compound & space group & method & remark & calculated energy gap [eV] \\
\hline
K2CeI4Br2 & C2/m & r2SCAN+rVV10 & - & 0.91 \\
Mn4Nb2O9 & P-3c1 & HSE & - & 3.52 \\
BeMnPaO5 & C2/c & HSE & - & 3.83 \\
SrFe2O(BO3)2 & R32 & r2SCAN+U & - & 3.40 \\
CrTaSe5 & P21/m & HSE & - & 0.00 \\
parahopeite (Zn3(PO4)2·4H2O) & - & HSE & - & 6.01 \\
BeAm2Si2O7 & P-421m & r²SCAN & - & 0.31 \\
Pd3Pt2Sb2 & C2/m & r²SCAN & - & 0.00 \\
C9H14O3 & P-1 & HSE & - & 4.58 \\
ErCuW2O8 & P-1 & HSE & 4f levels left out & 2.34 \\
Cs2TlCa2F7 & I4/mmm & HSE & - & 6.40 \\
MgZrRuSn & F-43m & HSE & - & 1.31 \\
FeNi15Al4 & P4/mmm & r²SCAN & - & 0.00 \\
Sr3Ta2MoO9 & P-3m1 & HSE & - & 0.00 \\
CsK2BiCl6 & C2/c & HSE & - & 4.80 \\
ZnIn2SeS3 & P1 & GW (G₀W₀@r2SCAN) & - & 2.71 \\